When ordered ZnS0.6Te0.4 (Imm2) is calculated with GGA-PBEsol, the formation energy is -0.61 eV per atom.
When RbLiSeO4 (F-43m) is calculated with MACE-MPA-0+D3(BJ) (machine-learned potential), the lowest optical phonon at the zone centre (negative if imaginary) is -130.4 cm⁻¹.